DFT results

With DFT-HSE06, we obtain for the B_Be defect in wurtzite BeO (in the q = +1 charge state) an interatomic separation r(B-O) for the 4 O atoms closest to B of 1.51 angstrom and a B–O stretching force constant for the 4 nearest O neighbors of 7.9 eV/Å².